Computed values

Crystal; Symmetry; System; Theory; Remark; Result
Mg14NbBi; P-6m2, no. 187; neutral Vac_{Mg} center (next to 12 Mg), 48-atom supercell, referenced to the pure elements; r2SCAN; -; defect formation enthalpy ΔHf 0.64 eV
CsK2NaAu2As2; Pm, no. 6; -; AM05; doubtful: it includes the strain energy of another functional's geometry; enthalpy of mixing ΔH_mix from the Pm end members K3NaAu2As2 and Cs3NaAu2As2 13.38 meV per atom
Co2Pt2PdNi; P4mm, no. 99; -; optB88-vdW; doubtful: it includes the strain energy of another functional's geometry; E_f -0.01 eV atom⁻¹
La3PAs2; Immm, no. 71; -; r2SCAN; -; "cell length a 4.350 Å; unit-cell parameter b 6.156 Å; lattice constant c 13.05 Å; calculated density 5.677 g cm⁻³; average nearest-neighbor distance ⟨dNN⟩ 3.062 Å; minimum nearest-neighbour distance 3.045 Å"
Ba2CuO4; I4/mmm, no. 139; neutral H_{i} center, supercell size: 35 atoms; PBEsol; doubtful: the average over energy may be far from the value at the Fermi level itself, and can even change the other way; average DOS within approximately ±0.4 eV of the Fermi level 0.496 states/eV per atom
Ga4Al4As7Sb; Cm, no. 8; Ge_{Al} center (site 4 of 4), sublattice concentration 1/8; r2SCAN; -; calculated energy gap between occupied and unoccupied states 0.000 eV
Mg2MnNi3; P63/mmc, no. 194; (10-10) surface, thickness t = 4.2 Å; PBEsol+SOC; -; surface energy 1.74 J/m²
CaAl2B2O7; R32; Ge substituting for Al, 1 in 8; PBEsol; -; energy of substitution 5.73 eV
Ti2Pt9In; P4/mmm, no. 123; neutral In_{Pt} center (site 2 of 4), supercell size: 24 atoms; PBEsol; -; average DOS within approximately ±0.4 eV of the Fermi level 0.574 states/eV per atom
HfNiAl5; P4/mmm, no. 123; neutral Vac_{Ni} center, 28-atom supercell, referenced to the pure elements; PET-OMat-S (machine-learned potential); -; defect formation enthalpy ΔHf 2.05 eV
Ta2MoCo9; P-3m1; -; MACE-MPA-0 (machine-learned potential); -; "C44 105.9 GPa; Poisson's ratio from the Hill-averaged bulk and shear moduli 0.280; longitudinal wave speed cL in a polycrystal 5.826 km/s; isotropic aggregate VS 3.223 km/s; θD from elastic constants 467.1 K"
Ni5Si; P-62m, no. 189; (10-10) surface, thickness t = 7.3 Å; SevenNet-0 (machine-learned potential); -; surface energy 1.89 J/m²